Relaxed structures from a DFT study of interstitial Ca at the 30° Shockley partial in Si (Fd-3m)

They can include metastable forms and reference structures, such as a clean host or a free molecule. Learned potentials proposed many of the starting structures, and made any amorphous part.

The defect in the perfect supercell (CaSi576, charge +2), relaxed in r2SCAN:
577
Lattice="20.0042 -18.8602 0 20.0042 18.8602 0 0 0 15.3993" pbc="T T T"
Si 20.005 -16.491 0.002
Si 22.228 -15.712 0.001
Si 22.221 -13.356 0.001
Si 15.555 -13.347 0.001
Si 17.779 -12.566 0.001
Si 24.443 -12.575 0.001
Si 11.11 -10.209 0
Si 17.776 -10.21 0.001
Si 24.436 -10.218 0.001
Si 13.333 -9.426 0
Si 19.998 -9.427 0
Si 26.658 -9.436 0.004
Si 13.333 -7.069 0
Si 19.995 -7.071 0
Si 26.633 -7.078 0.009
Si 8.892 -6.284 0
Si 15.554 -6.285 0
Si 22.216 -6.286 0.001
Si 28.846 -6.28 0.032
Si 8.89 -3.928 0
Si 15.554 -3.929 0
Si 22.217 -3.93 0
Si 28.863 -3.923 0.004
Si 4.45 -3.141 0
Si 11.112 -3.143 0
Si 17.776 -3.144 0
Si 24.437 -3.141 0.001
Si 31.078 -3.117 0.031
Si 4.445 -0.785 0.001
Si 11.11 -0.787 0
Si 17.777 -0.788 0
Si 24.441 -0.785 0
Si 31.099 -0.76 0.004
Si 37.795 -0.761 0.009
Si 0.011 0.013 0.002
Si 6.667 -0.001 0
Si 13.333 -0.003 0
Si 20 -0.004 0
Si 26.662 0.005 0.002
Si 33.316 0.041 0.032
Si 6.662 2.355 0.001
Si 13.332 2.353 0
Si 20.003 2.353 0
Si 26.666 2.362 0
Si 33.33 2.394 0.009
Si 8.885 3.136 0.001
Si 15.555 3.135 0
Si 22.224 3.14 0
Si 28.887 3.151 0.002
Si 35.561 3.157 0.004
Si 8.878 5.491 0.002
Si 15.558 5.492 0.001
Si 22.228 5.497 0
Si 28.891 5.507 0
Si 11.103 6.268 0.002
Si 17.784 6.267 0.003
Si 24.449 6.286 0
Si 31.112 6.295 0.001
Si 11.09 8.624 0.009
Si 17.798 8.623 0.008
Si 24.453 8.643 0
Si 13.324 9.378 0.011
Si 20.015 9.42 0.002
Si 26.673 9.432 0
Si 20.028 11.776 0.008
Si 26.675 11.788 0
Si 22.244 12.575 0.003
Si 22.233 14.932 0.001
Si 17.824 15.742 0.011
Si 35.606 -3.865 0.075
Si 13.288 11.722 0.075
Si 15.66 12.499 0.176
Si 18.892 -15.709 1.927
Si 18.888 -13.353 1.926
Si 25.553 -13.361 1.926
Si 14.443 -12.565 1.926
Si 21.111 -12.571 1.926
Si 14.443 -10.209 1.925
Si 21.106 -10.215 1.926
Si 27.768 -10.223 1.928
Si 10 -9.425 1.925
Si 16.665 -9.426 1.925
Si 23.328 -9.431 1.927
Si 29.991 -9.44 1.932
Si 10.002 -7.069 1.924
Si 16.664 -7.07 1.925
Si 23.318 -7.074 1.928
Si 29.979 -7.084 1.937
Si 12.223 -6.284 1.924
Si 18.885 -6.286 1.925
Si 25.536 -6.285 1.935
Si 5.559 -3.928 1.925
Si 12.222 -3.928 1.924
Si 18.886 -3.929 1.925
Si 25.543 -3.929 1.928
Si 32.219 -3.925 1.932
Si 7.78 -3.142 1.925
Si 14.444 -3.144 1.925
Si 21.108 -3.144 1.925
Si 27.763 -3.137 1.934
Si 1.115 -0.78 1.928
Si 7.777 -0.786 1.925
Si 14.444 -0.787 1.925
Si 21.11 -0.788 1.924
Si 27.772 -0.78 1.927
Si 34.451 -0.759 1.937
Si 3.337 0.004 1.926
Si 10 -0.003 1.925
Si 16.666 -0.004 1.924
Si 23.331 0 1.925
Si 29.991 0.014 1.934
Si 36.676 0.015 1.932
Si 3.332 2.36 1.926
Si 9.997 2.354 1.926
Si 16.668 2.352 1.925
Si 23.335 2.357 1.925
Si 29.998 2.371 1.928
Si 36.673 2.372 1.928
Si 5.554 3.143 1.926
Si 12.22 3.135 1.926
Si 18.891 3.134 1.925
Si 25.556 3.145 1.925
Si 32.217 3.164 1.935
Si 12.218 5.492 1.928
Si 18.897 5.489 1.928
Si 25.56 5.502 1.925
Si 32.223 5.518 1.928
Si 7.771 6.281 1.927
Si 14.445 6.266 1.929
Si 21.117 6.28 1.926
Si 27.78 6.29 1.925
Si 14.446 8.622 1.941
Si 21.124 8.637 1.928
Si 27.783 8.647 1.925
Si 16.679 9.378 1.94
Si 23.344 9.428 1.926
Si 23.349 11.785 1.928
Si 18.943 12.58 1.94
Si 25.568 12.575 1.925
Si 18.911 14.937 1.942
Si 21.131 15.723 1.929
Si 32.196 -6.283 1.964
Si 34.435 -3.116 1.964
Si 16.754 11.726 2.056
Si 13.332 -7.069 3.85
Si 8.894 -6.284 3.849
Si 15.553 -6.285 3.85
Si 8.89 -3.928 3.849
Si 15.554 -3.929 3.85
Si 11.112 -3.143 3.85
Si 17.776 -3.144 3.849
Si 11.111 -0.787 3.85
Si 17.777 -0.788 3.849
Si 13.333 -0.004 3.85
Si 20 -0.005 3.849
Si 20.004 2.35 3.849
Si 22.224 3.14 3.85
Si 22.229 5.496 3.85
Si 24.45 6.286 3.85
Si 24.454 8.642 3.85
Si 26.674 9.432 3.85
Si 26.678 11.788 3.849
Si 20.002 -16.497 3.851
Si 22.225 -15.714 3.85
Si 15.554 -13.351 3.851
Si 22.221 -13.357 3.85
Si 17.777 -12.568 3.85
Si 24.443 -12.574 3.85
Si 11.11 -10.208 3.851
Si 17.775 -10.212 3.85
Si 24.438 -10.218 3.851
Si 13.332 -9.425 3.85
Si 19.997 -9.428 3.85
Si 26.66 -9.432 3.852
Si 19.992 -7.072 3.851
Si 26.654 -7.076 3.853
Si 22.212 -6.286 3.852
Si 28.874 -6.285 3.858
Si 22.216 -3.93 3.851
Si 28.883 -3.928 3.851
Si 35.571 -3.922 3.864
Si 4.453 -3.14 3.851
Si 24.437 -3.141 3.853
Si 31.104 -3.136 3.855
Si 4.447 -0.783 3.851
Si 24.441 -0.785 3.85
Si 31.11 -0.778 3.852
Si 37.789 -0.777 3.854
Si 0.003 0.007 3.851
Si 6.669 0.001 3.85
Si 26.662 0.004 3.852
Si 33.329 0.017 3.858
Si 6.664 2.357 3.85
Si 13.332 2.352 3.85
Si 26.666 2.361 3.85
Si 33.335 2.373 3.853
Si 8.887 3.14 3.85
Si 15.556 3.132 3.851
Si 28.886 3.151 3.853
Si 35.559 3.153 3.852
Si 8.883 5.497 3.851
Si 15.559 5.488 3.854
Si 28.891 5.507 3.851
Si 11.107 6.278 3.851
Si 17.785 6.263 3.856
Si 31.111 6.297 3.852
Si 11.104 8.635 3.853
Si 17.796 8.617 3.865
Si 13.327 9.418 3.856
Si 20.013 9.422 3.852
Si 13.33 11.774 3.864
Si 20.033 11.781 3.866
Si 15.546 12.58 3.882
Si 22.248 12.575 3.856
Si 22.237 14.932 3.854
Si 17.788 15.727 3.856
Si 18.891 -15.711 5.775
Si 18.888 -13.354 5.775
Si 25.554 -13.36 5.775
Si 14.442 -12.566 5.775
Si 21.11 -12.571 5.775
Si 14.443 -10.21 5.775
Si 21.107 -10.215 5.775
Si 27.773 -10.22 5.775
Si 9.999 -9.423 5.775
Si 16.665 -9.427 5.775
Si 23.329 -9.43 5.775
Si 29.995 -9.435 5.775
Si 10.001 -7.068 5.775
Si 16.662 -7.07 5.775
Si 23.324 -7.074 5.775
Si 29.993 -7.078 5.775
Si 12.223 -6.284 5.775
Si 18.883 -6.286 5.775
Si 25.544 -6.286 5.775
Si 32.214 -6.285 5.775
Si 5.562 -3.928 5.775
Si 12.222 -3.928 5.775
Si 18.885 -3.929 5.775
Si 25.55 -3.929 5.775
Si 32.223 -3.927 5.775
Si 7.783 -3.141 5.775
Si 14.444 -3.144 5.775
Si 21.106 -3.144 5.775
Si 27.771 -3.139 5.775
Si 34.442 -3.133 5.775
Si 1.114 -0.781 5.775
Si 7.779 -0.785 5.775
Si 14.444 -0.788 5.775
Si 21.11 -0.788 5.775
Si 27.775 -0.782 5.775
Si 34.45 -0.775 5.775
Si 3.336 0.003 5.775
Si 10.001 -0.001 5.775
Si 16.666 -0.006 5.775
Si 23.331 0 5.775
Si 29.996 0.007 5.775
Si 36.672 0.01 5.775
Si 16.669 2.349 5.775
Si 3.331 2.36 5.775
Si 9.998 2.355 5.775
Si 23.334 2.357 5.775
Si 30 2.365 5.775
Si 36.672 2.367 5.775
Si 5.554 3.143 5.775
Si 12.221 3.137 5.775
Si 18.893 3.128 5.775
Si 25.555 3.145 5.775
Si 32.22 3.156 5.775
Si 12.22 5.494 5.775
Si 18.901 5.481 5.775
Si 25.559 5.502 5.775
Si 32.224 5.512 5.775
Si 7.772 6.283 5.775
Si 14.444 6.275 5.775
Si 21.119 6.279 5.775
Si 27.779 6.291 5.775
Si 14.447 8.631 5.775
Si 21.125 8.636 5.775
Si 27.783 8.648 5.775
Si 16.669 9.417 5.775
Si 23.345 9.428 5.775
Si 16.683 11.777 5.775
Si 23.358 11.784 5.775
Si 18.902 12.577 5.775
Si 25.574 12.576 5.775
Si 18.903 14.934 5.775
Si 21.124 15.722 5.775
Si 20.002 -16.497 7.699
Si 22.225 -15.714 7.699
Si 15.554 -13.351 7.699
Si 22.221 -13.357 7.699
Si 17.777 -12.568 7.699
Si 24.443 -12.574 7.699
Si 11.109 -10.208 7.699
Si 17.775 -10.212 7.699
Si 24.439 -10.218 7.699
Si 13.332 -9.425 7.7
Si 19.997 -9.428 7.699
Si 26.66 -9.432 7.697
Si 13.332 -7.069 7.7
Si 19.992 -7.072 7.699
Si 26.654 -7.076 7.697
Si 8.893 -6.284 7.701
Si 15.553 -6.285 7.7
Si 22.212 -6.286 7.697
Si 28.874 -6.285 7.692
Si 8.89 -3.928 7.7
Si 15.554 -3.929 7.7
Si 22.216 -3.93 7.699
Si 28.883 -3.928 7.698
Si 35.571 -3.922 7.685
Si 4.453 -3.14 7.699
Si 11.112 -3.143 7.7
Si 17.776 -3.145 7.7
Si 24.437 -3.141 7.697
Si 31.104 -3.136 7.694
Si 4.447 -0.783 7.699
Si 11.111 -0.787 7.7
Si 17.777 -0.788 7.7
Si 24.441 -0.785 7.699
Si 31.11 -0.778 7.698
Si 37.789 -0.776 7.696
Si 0.003 0.007 7.698
Si 6.669 0.001 7.699
Si 13.333 -0.004 7.7
Si 20 -0.005 7.7
Si 26.662 0.004 7.698
Si 33.329 0.017 7.692
Si 20.004 2.35 7.701
Si 6.664 2.357 7.699
Si 13.332 2.352 7.699
Si 26.666 2.361 7.699
Si 33.335 2.373 7.697
Si 8.887 3.14 7.699
Si 15.556 3.132 7.699
Si 22.224 3.14 7.7
Si 28.886 3.151 7.697
Si 35.559 3.153 7.698
Si 8.883 5.497 7.699
Si 15.559 5.488 7.696
Si 22.229 5.496 7.7
Si 28.891 5.507 7.699
Si 11.107 6.278 7.698
Si 17.785 6.263 7.694
Si 24.45 6.286 7.7
Si 31.111 6.297 7.697
Si 11.104 8.635 7.696
Si 17.796 8.617 7.684
Si 24.454 8.642 7.7
Si 13.327 9.418 7.693
Si 20.013 9.422 7.697
Si 26.674 9.432 7.7
Si 13.33 11.774 7.685
Si 20.033 11.781 7.684
Si 26.678 11.788 7.701
Si 15.546 12.58 7.668
Si 22.248 12.575 7.694
Si 22.237 14.932 7.696
Si 17.787 15.727 7.693
Si 16.754 11.726 9.493
Si 18.892 -15.709 9.623
Si 18.888 -13.353 9.623
Si 25.553 -13.361 9.623
Si 14.443 -12.565 9.623
Si 21.111 -12.571 9.623
Si 14.443 -10.209 9.624
Si 21.106 -10.215 9.624
Si 27.768 -10.223 9.621
Si 10 -9.425 9.625
Si 16.665 -9.426 9.624
Si 23.328 -9.431 9.623
Si 29.991 -9.44 9.617
Si 10.002 -7.069 9.625
Si 16.664 -7.07 9.624
Si 23.318 -7.074 9.621
Si 29.979 -7.084 9.613
Si 12.223 -6.284 9.625
Si 18.885 -6.286 9.624
Si 25.536 -6.285 9.615
Si 32.196 -6.283 9.586
Si 5.559 -3.928 9.624
Si 12.222 -3.928 9.625
Si 18.886 -3.929 9.624
Si 25.543 -3.929 9.621
Si 32.219 -3.925 9.618
Si 7.78 -3.142 9.625
Si 14.444 -3.144 9.625
Si 21.108 -3.144 9.624
Si 27.763 -3.137 9.616
Si 34.435 -3.116 9.586
Si 1.115 -0.78 9.622
Si 7.777 -0.786 9.624
Si 14.444 -0.787 9.625
Si 21.11 -0.788 9.625
Si 27.772 -0.78 9.623
Si 34.451 -0.759 9.613
Si 3.337 0.004 9.624
Si 10 -0.003 9.624
Si 16.666 -0.004 9.625
Si 23.331 0 9.624
Si 29.991 0.014 9.616
Si 36.676 0.015 9.617
Si 3.332 2.36 9.623
Si 9.997 2.354 9.624
Si 16.668 2.352 9.624
Si 23.335 2.357 9.625
Si 29.998 2.371 9.622
Si 36.673 2.372 9.622
Si 5.554 3.143 9.624
Si 12.22 3.135 9.624
Si 18.891 3.134 9.624
Si 25.556 3.145 9.624
Si 32.217 3.164 9.615
Si 12.218 5.492 9.622
Si 18.897 5.489 9.622
Si 25.56 5.502 9.625
Si 32.223 5.518 9.621
Si 7.771 6.281 9.623
Si 14.445 6.266 9.62
Si 21.117 6.28 9.624
Si 27.78 6.29 9.624
Si 14.446 8.622 9.608
Si 21.124 8.637 9.621
Si 27.783 8.647 9.625
Si 16.679 9.378 9.609
Si 23.344 9.428 9.624
Si 23.349 11.785 9.621
Si 18.943 12.58 9.609
Si 25.568 12.575 9.624
Si 18.911 14.937 9.608
Si 21.131 15.723 9.62
Si 15.66 12.499 11.373
Si 20.005 -16.491 11.548
Si 22.228 -15.712 11.549
Si 22.221 -13.356 11.549
Si 15.555 -13.347 11.548
Si 17.779 -12.566 11.548
Si 24.443 -12.575 11.548
Si 11.11 -10.209 11.55
Si 17.776 -10.21 11.549
Si 24.436 -10.218 11.548
Si 13.333 -9.426 11.549
Si 19.998 -9.427 11.549
Si 26.658 -9.436 11.546
Si 13.333 -7.069 11.55
Si 19.995 -7.071 11.549
Si 26.633 -7.078 11.54
Si 8.892 -6.284 11.55
Si 15.554 -6.285 11.55
Si 22.216 -6.286 11.549
Si 28.846 -6.28 11.518
Si 8.89 -3.928 11.55
Si 15.554 -3.929 11.549
Si 22.217 -3.93 11.549
Si 28.863 -3.923 11.545
Si 35.606 -3.865 11.475
Si 4.45 -3.141 11.55
Si 11.112 -3.143 11.55
Si 17.776 -3.144 11.549
Si 24.437 -3.141 11.548
Si 31.078 -3.117 11.518
Si 4.445 -0.785 11.549
Si 11.11 -0.787 11.549
Si 17.777 -0.788 11.549
Si 24.441 -0.785 11.549
Si 31.099 -0.76 11.545
Si 37.795 -0.761 11.541
Si 0.011 0.013 11.548
Si 6.667 -0.001 11.549
Si 13.333 -0.003 11.549
Si 20 -0.004 11.55
Si 26.662 0.005 11.548
Si 33.316 0.041 11.518
Si 6.662 2.355 11.549
Si 13.332 2.353 11.549
Si 20.003 2.353 11.549
Si 26.666 2.361 11.549
Si 33.33 2.394 11.54
Si 8.885 3.136 11.549
Si 15.555 3.135 11.55
Si 22.224 3.14 11.549
Si 28.887 3.151 11.548
Si 35.561 3.157 11.546
Si 8.878 5.491 11.548
Si 15.558 5.492 11.548
Si 22.228 5.497 11.549
Si 28.891 5.507 11.549
Si 11.103 6.268 11.548
Si 17.784 6.267 11.547
Si 24.449 6.286 11.549
Si 31.112 6.295 11.549
Si 11.09 8.624 11.541
Si 17.798 8.623 11.541
Si 24.453 8.643 11.549
Si 13.324 9.378 11.538
Si 20.015 9.42 11.548
Si 26.673 9.432 11.549
Si 13.288 11.722 11.474
Si 20.028 11.776 11.541
Si 26.675 11.788 11.549
Si 22.244 12.575 11.547
Si 22.233 14.932 11.548
Si 17.824 15.742 11.538
Si 18.902 -15.698 13.475
Si 25.546 -13.368 13.474
Si 18.892 -13.344 13.474
Si 14.443 -12.566 13.474
Si 21.115 -12.567 13.474
Si 14.443 -10.21 13.474
Si 21.109 -10.211 13.474
Si 27.751 -10.239 13.474
Si 10 -9.426 13.474
Si 16.666 -9.426 13.474
Si 23.331 -9.429 13.474
Si 10.001 -7.069 13.474
Si 16.664 -7.07 13.474
Si 23.323 -7.073 13.474
Si 29.835 -7.132 13.474
Si 32.014 -6.361 13.474
Si 12.223 -6.285 13.474
Si 18.886 -6.286 13.474
Si 25.543 -6.284 13.474
Si 5.559 -3.928 13.474
Si 12.222 -3.928 13.474
Si 18.886 -3.929 13.474
Si 25.544 -3.928 13.474
Si 32.134 -3.865 13.474
Si 7.78 -3.142 13.474
Si 14.444 -3.144 13.474
Si 21.108 -3.144 13.474
Si 27.763 -3.135 13.474
Si 34.447 -2.919 13.474
Si 1.113 -0.781 13.474
Si 7.777 -0.786 13.474
Si 14.444 -0.787 13.474
Si 21.11 -0.788 13.474
Si 27.77 -0.779 13.474
Si 34.448 -0.608 13.474
Si 3.336 0.001 13.474
Si 10 -0.002 13.474
Si 16.666 -0.004 13.474
Si 23.331 0 13.474
Si 29.99 0.014 13.475
Si 36.709 0.041 13.474
Si 3.329 2.357 13.474
Si 9.997 2.354 13.474
Si 16.668 2.352 13.474
Si 23.335 2.357 13.474
Si 29.998 2.371 13.474
Si 36.682 2.393 13.475
Si 5.551 3.138 13.474
Si 12.221 3.136 13.474
Si 18.891 3.135 13.474
Si 25.556 3.145 13.475
Si 32.219 3.157 13.475
Si 12.218 5.493 13.474
Si 18.896 5.491 13.475
Si 25.559 5.502 13.474
Si 32.224 5.513 13.474
Si 7.764 6.268 13.474
Si 14.444 6.271 13.474
Si 21.117 6.28 13.474
Si 27.78 6.29 13.474
Si 14.445 8.63 13.474
Si 21.124 8.637 13.474
Si 27.783 8.647 13.474
Si 9.974 9.38 13.474
Si 16.681 9.379 13.474
Si 23.344 9.428 13.474
Si 16.756 11.724 13.474
Si 23.347 11.785 13.474
Si 18.942 12.577 13.474
Si 25.567 12.575 13.474
Ca 14.44 13.362 13.474
Si 18.902 14.935 13.474
Si 21.126 15.722 13.474
